Calculated properties

## zinc-blende InSb (space group F-43m), interstitial Cl
r2SCAN+rVV10 results
minimum Cl–In interatomic distance in charge state +1: 2.52 Å